Calculated properties

Within DFT-PBE, orthorhombic Ag4AlVO6 (F222, No. 22) is found to have an a-axis lattice constant of 7.873 Å, a b-axis length of 8.224 Å, a lattice constant c of 18.46 Å, a density ρ of 6.729 g/cc, a mean distance to the closest neighbouring atom of 1.987 Å and a minimum distance from V to its nearest neighbors of 1.842 Å.